Simulation summary

LaIn2N3 in P-3m1 | PBE0@PBE | calculated band gap: 1.67 eV
CuHFCl in R3m, +1% biaxial strain in the (0001) plane | DFT-LDA | calculated smallest direct gap: 0.962 eV
AlPS4 in P-42c | PBE+D3(BJ) | lowest optical phonon at the zone centre (negative if imaginary): 69.14 cm⁻¹
GaAl2N3 in P3m1 | PET-MAD-S 1.6+D3(BJ) (machine-learned potential) | volume: 10.6 Å³/atom
calcite-type NiCO3 | LAK | mean electron mass: 3.68 m_e
Sn2AsBr in Pmn21, biaxial ε_∥ = +2%, (010) plane | DFT-LDA | mean electron mass: 0.23 m_e
BaSrTi2O6 in Amm2, uniaxially strained by +1.5% along [001] | GGA-PBE | energy relative to the unstrained cell: 0.180 meV/atom | uniaxial stress, positive in tension: 0.469 GPa
PbCd4S4Se in I-4m2 | GGA-PBE (remark: doubtful: it includes the strain energy of another functional's geometry) | energy of formation: -0.52 eV/atom